Calculated properties

[r²SCAN] NbGe (space group Fm-3m): formation energy = -0.15 eV/atom
[r²SCAN] LaMo2SbO9 (space group C2/c): formation energy = -2.39 eV/atom
[r²SCAN] Pr4Rh7Sb6 (space group Im-3m): formation energy = -0.91 eV/atom
[r2SCAN+U] Ni15InSi8O32 (space group Cm): formation energy = -2.02 eV/atom
[r²SCAN] CuGaTeSe (space group Cc): formation energy = -0.45 eV/atom
[r²SCAN] ScMg2Zn (space group I4/mmm): formation energy = -0.19 eV/atom
[r²SCAN] Sr2Pd2Pt2P3 (space group I-4m2): formation energy = -1.04 eV/atom
[r²SCAN] CuBe4Al (space group F-43m): formation energy = -0.09 eV/atom
[r²SCAN] Ba4Pd4Si4H (space group R3), NM calculation: formation energy = -0.75 eV/atom
[r2SCAN+rVV10] Cd2Ge2SbP3 (space group C2): formation energy = -0.08 eV/atom
[r²SCAN] Nd2MnGaO6 (space group P2_1/c): formation energy = -2.95 eV/atom
[r²SCAN] Sc5Si2Te2 (space group Cmce): formation energy = -1.06 eV/atom